| formula | symmetry | case | theory | remark | interstitial Br–vacancy binding energy without zero-point correction (positive = attractive) [eV] | trapping energy of interstitial bromine at the vacancy (positive if trapping is favourable, including r2SCAN zero-point energy) [eV] |
|---|---|---|---|---|---|---|
| TaN (tantalum mononitride) | P-62m | Br trapped at a vacancy of Ta, the lowest of the inequivalent Ta sites, Br next to 6 N and 1 Ta | PBEsol on rescaled r2SCAN geometries | not checked against measurements; the small cell strains the interstitial, raising its energy; includes the vacancy's move to another kind of site | 5.27 | 5.29 |